First-principles data

According to r2SCAN+rVV10, the NaN3 (01-12) [R-3m]/CuInSe2 (103) [I-42d] interface has a separation work of 0.354 J m⁻², a shortest nearest-neighbor distance across the interface of 2.32 Å and an interface dipole (ID) of -2.02 eV.
At the r2SCAN+rVV10 level, the PdSe (001) [P42/mbc]/Rb2HgO2 (001) [I4/mmm] interface shows a separation work of 0.651 J m⁻², a shortest nearest-neighbor distance across the interface of 2.06 Å and an interface dipole (ID) of 2.78 eV.
At the r2SCAN+rVV10 level, the SmSF (001) [P4/nmm]/Ge (100) [Fd-3m] interface, lattice match 3 shows a separation work of 1.00 J m⁻², a shortest nearest-neighbor distance across the interface of 2.39 Å and an interface dipole (ID) of -0.0186 eV.
At the r2SCAN+rVV10 with HSE06 band edges level, P4/mmm Ca3BN3(110) on P21/c TaON(100) shows a valence band discontinuity ΔEv (positive if higher in Ca3BN3) of 2.47 eV and a conduction band discontinuity ΔEc (positive if higher in Ca3BN3) of 0.681 eV.